## amorphous SiO₂ surface with 4.1 OH groups per square nanometer, reaction O-H* + O-Pd(acac)* → (O)2Pd* + Hacac (later ligand exchange; following O-H* + Pd(acac)2 → O-Pd(acac)* + Hacac; the grafted Pd is bonded to one O and one OH of the surface), 1.45 nm² cell
r2SCAN+rVV10 results
remark: may be largely strain; one patch of a glass that a learned potential made
length of the newly formed Pd–O bond in the product: 1.89 Å